Simulation summary

Within r2SCAN-D4//ωB97X-D3(BJ), the reactant complex of the gas-phase protolysis TiI4 + CH3SH → Ti(CH3S)I3 + HI (singlet) (remark: not checked against measurements) is found to have an enthalpy minus the summed enthalpies of the isolated reactants, all at 298 K of -26.8 kJ/mol.